Task: estimate the DFT-r2SCAN result for Au5NiAs (space group P4/mmm).
Answer: electronic DOS in a window of about ±0.4 eV centered on the Fermi energy 0.667 states/eV per atom